Simulation summary

Compound; Symmetry; System; measured; Functional; Remark; Result
hafnium vanadium nitride Hf4VN4; I4/m; (110)-oriented surface, 4.9 Å thin film; -; HSE06; doubtful: it includes the strain energy of another functional's geometry; surface energy σ 2.88 J m-2
La8Si5As; I-4; Xe_i^0, 28-atom simulation cell, with respect to the elemental phases; -; r2SCAN; -; formation energy E_f 4.02 eV
intermetallic LaPd2Ga(10-10) surface; P63/mmc; 7.6 Å thin film; -; r2SCAN; -; surface energy σ 1.40 J m-2
yttrium copper oxide YCu2O4; I41/a; -; -; r2SCAN; -; "electronic DOS in a window of about ±0.4 eV centered on the Fermi energy 0.235 states/eV per atom; spin polarization near EF 86.74 %; largest atomic spin magnetic moment 0.322 μB"
Cs2AgCl; Cmcm; -; -; r2SCAN+D3(BJ)-ATM+SOC; doubtful: it includes the strain energy of another functional's geometry; ΔHf -1.09 eV per atom
magnesium vanadium oxide MgVO3; Cmcm; Bi_V, 1 out of 8; -; PBEsol; -; "total spin magnetic moment of the cell 6 μB; largest atomic spin magnetic moment 0.770 μB"
intermetallic Ta8V; I4/mmm; -; -; rMS-RPBEl; -; electronic DOS in a window of about ±0.2 eV centered on the Fermi energy 1.392 states/eV per atom
kyanite (Al2SiO5); P-1; Li_Si (site 2 of 2), 1 out of 8; -; HSE06; -; "a-axis length 5.579 Å; length of lattice vector b 7.144 Å; lattice constant c 7.920 Å; average distance from the dopant site to its 4 nearest neighbors 1.825 Å; relative change in volume per atom 1.378 %"
simple cubic polonium; -; -; a = 3.359 Å (α simple cubic), density = 9.2 g/cm³ (298 K); r2SCAN; -; "a-axis length 3.337 Å; calculated density 9.343 g cm⁻³; mean NN distance 3.337 Å; minimum interatomic distance 3.337 Å"
Sc3Hf2ZrN6; C2/m; Bi substituting for Sc (site 2 of 2), 1 in 12; -; SG4; doubtful: it includes the strain energy of another functional's geometry; energy of substitution 7.61 eV
tungsten dinitride (WN2); P6422; -; -; HSE06; -; computed smallest direct gap 1.788 eV
Ca2CuO3; Immm; P substituting for Cu, 1 in 5; -; PET-OMAD-S (machine-learned potential); -; energy of substitution -1.77 eV
RhPdGa; I4mm; -; -; PBEsol; -; elastic Debye temperature θD 355.6 K
Cs2In2As2O; C2/m; (010) surface, 8.7 Å film; -; HSEsol; -; VBM depth below vacuum 4.15 eV
LaSbP2(010) surface; Cm; 11.9 Å thin film; -; r2SCAN; doubtful: the cells may differ in a second way, such as a distortion that only some of them made, so their differences needn't come from the stated change; surface energy σ 0.83 J m-2
tribarium silicate (Ba3SiO5); I4/mcm; Mn_Si, 1 out of 4; -; PBEsol+SOC; -; "total spin magnetic moment of the cell 3.001 μB; largest atomic spin magnetic moment 2.408 μB; largest orbital moment magnitude on any atom 0.006 μB"